We ran DFT-PBEsol on trigonal Sn2GeSi9 (space group #156) (+2.4% uniaxial strain along [0001], other dimensions held) (remark: without LO-TO splitting) and found that its ω_max(Γ) is 459 cm^-1. When orthorhombic nickel monogermanide (NiGe) (space group #59) (on the lattice of NiSi) is calculated with DFT-PBEsol (remark: without LO-TO splitting), the ω_max(Γ) is 335 cm^-1. We ran DFT-PBEsol on orthorhombic Y2ZnGa (space group #38) (remark: without LO-TO splitting) and found that its ω_max(Γ) is 201 cm^-1. We ran DFT (r2SCAN) on trigonal MgHg5Se4Te2 (space group #156) (+2% biaxial strain in the (0001) plane, other dimensions held) (remark: without LO-TO splitting) and found that its ω_max(Γ) is 233 cm^-1. When HfTi2Pt4As4 (space group I-42m) is calculated with DFT (r2SCAN) (remark: without LO-TO splitting), the ω_max(Γ) is 294 cm^-1. When orthorhombic Hf4N (space group #65) (on the lattice of Ti4N) is calculated with DFT-PBEsol (remark: without LO-TO splitting), the ω_max(Γ) is 733 cm^-1. We ran r²SCAN+D3(BJ) on trigonal Sn3SSe5 (space group #156) (remark: without LO-TO splitting) and found that its ω_max(Γ) is 316 cm^-1. When Ga4SnSb2Te (space group I-42m) is calculated with DFT-PBEsol (remark: without LO-TO splitting), the ω_max(Γ) is 232 cm^-1.